First-principles data

1. W2MoSi6 in C222, neutral W antisite on the Mo site, 36-atom cell, from the pure elements: MACE-MPA-0 (machine-learned potential) E_form 0.54 eV
2. Co3NiCu in Imm2, (010) surface, 5.3 Å film: GGA-PBE DOS within ~0.2 eV of E_F 1.260 states/eV per atom, spin polarization near the Fermi level -75.02 %, largest local magnetic moment (spin contribution) 1.882 μB
3. 3C-SiC (110) surface, 9.2 Å film, hydrogen-capped: r²SCAN E_vac − E_VBM 5.27 eV
4. Li3SbO4 (100) surface in I4/mmm, 6.2 Å film: GGA-PBEsol surface formation energy 0.71 J/m²
5. HfVN2 (11-20) surface in P-6m2, 4.4 Å film: r²SCAN theoretical VBM–CBM gap 0.00 eV
6. HgInGaTe4 in I-4: GGA-PBEsol bulk modulus 30 GPa
7. Ta3WMo2 in Amm2, (010) surface, 6.4 Å film: GGA-PBEsol theoretical VBM–CBM gap 0.00 eV
8. Hf2PbSiO8 in I-4m2: MACE-MPA-0+D3(BJ) (machine-learned potential) volume 12.4 Å^3/atom
9. ordered Zn0.25Cd0.75Se in P-43m: DFT-LDA volume 25.6 Å^3/atom
10. SrPtIn2 (001) surface in Cmcm, 11.8 Å film: GGA-PBEsol (remark: doubtful) DOS within ~0.2 eV of E_F 0.537 states/eV per atom
11. ordered Ge1.5Si1.5N4 in Pm, neutral Si vacancy (site 3 of 3), 28-atom cell, from the pure elements: GGA-PBEsol (remark: doubtful: the cell, or its vacuum, may be too small for this result) E_form 10.97 eV
12. CaF2-type CoSi2, neutral Co antisite on the Si site, 24-atom cell, Co-rich: BLYP (remark: doubtful: it includes the strain energy of another functional's geometry) E_form 0.00 eV
13. orthorhombic MgSiN2 (100) surface in Pna21, 10.6 Å film: PET-OMAD-S (machine-learned potential) surface formation energy 1.97 J/m²
14. Ga6SeS5, two-dimensional (2D) nanosheet: GGA-PBE (remark: doubtful) electron affinity 3.99 eV
15. Hf2TaNbC4 in C2/m: SevenNet-l3i5 (machine-learned potential) formation enthalpy -0.84 eV/atom
16. Si2GeSn in P3m1, (11-20) surface, 8.2 Å film, hydrogen-capped: r²SCAN theoretical minimum direct band gap 2.093 eV
17. Sb2STe2, neutral S vacancy in a sheet, 35-atom cell: GGA-PBEsol (remark: doubtful) electron affinity 4.83 eV
18. ordered In0.5Ga0.5AlO3 in R3: GGA-PBEsol ρ 5.663 g/cm^3, mean nearest-neighbour distance 1.922 Å, a-axis length 5.031 Å, c-axis lattice parameter 13.42 Å, average distance between In and its 6 nearest neighbours 2.170 Å, average distance between Ga and its 6 nearest neighbours 2.007 Å
19. Pt2AgZn in Pmmm, under +1% of biaxial strain in the (100) plane ({100} on the underlying tetragonal axes): GGA-PBEsol a-axis length 2.795 Å, unit cell dimension b 3.705 Å, c-axis lattice parameter 5.815 Å
20. InGaSbAs in R3m, (11-20) surface, 8.6 Å film: DFT-LDA theoretical VBM–CBM gap 0.78 eV
21. rock-salt ZrN in Fm-3m, C substituting for N, 25% C: DFT-LDA DOS within ~0.4 eV of E_F 0.292 states/eV per atom
22. VSe (10-10) surface in P63/mmc, 15.8 Å film: GGA-PBEsol work function φ 4.58 eV
23. corundum-type In2S3 (0001) surface, 8.8 Å film: HSE06@PBE theoretical minimum direct band gap 2.720 eV [measured: bulk In2S3 (β, I41/amd): smallest direct gap = 2.03 eV (300 K, optical)]
24. Co3RhAl4 in Im-3m: GGA-PBE DOS within ~0.4 eV of E_F 0.421 states/eV per atom
25. beta-Si3N4 (0001) surface, 7.3 Å film: r²SCAN E_vac − E_VBM 6.01 eV
26. Ag2PdO2 (100) surface in Immm, 10.7 Å film: r²SCAN theoretical VBM–CBM gap 0.00 eV
27. ordered Ga0.5Al0.5Sb in Cm, neutral Al antisite on the Sb site (next to 1 Al and 3 Ga), under -1% of biaxial strain in the (11-20) plane, 32-atom cell, from the pure elements: PET-MAD-S 1.6 (machine-learned potential) E_form 1.92 eV
28. sinoite (Si2N2O), neutral O vacancy, 40-atom cell, from the pure elements: GGA-PBE E_form 5.45 eV
29. MgZn2-type KAu2 (10-10) surface, 15.0 Å film: GGA-PBE (remark: doubtful) DOS within ~0.2 eV of E_F 0.262 states/eV per atom
30. TaSe2, sheet: GGA-PBE work function φ 5.39 eV
31. TeO2 in P43212, neutral O vacancy, 24-atom cell: GGA-PBE maximum atomic displacement in the host lattice 0.230 Å
32. ordered ZnGa0.5Al1.5O4 in R-3m, Cu on the Zn site, 1 in 4: MACE-MPA-0 (machine-learned potential) substitution energy E_sub 2.51 eV